First-principles data

With r2SCAN meta-GGA, we obtain for intermetallic Cu$_2$Sn in P$\bar{3}$m1, no. 164 a volume per atom of 15.6 Å^3/atom.